| Compound | System | Functional | Remark | Quadrupole coupling C_Q of ⁷¹Ga [MHz] |
|---|---|---|---|---|
| amorphous InGaZnO4 of low density (5.53 g/cm³) | Ga atom (bonded to 4 O; 3.27 Å from the defect) at an O vacancy holding two H (charge 0; as two H on metals; the missing O was bonded to 2 In and 1 Zn; nearest metals In at 2.0 Å, Zn at 2.1 Å, In at 2.1 Å, Zn at 3.6 Å and Zn at 3.6 Å) | HSE06 on r2SCAN geometries | such values missed their lab check; a learned potential made the glass | -21.9 |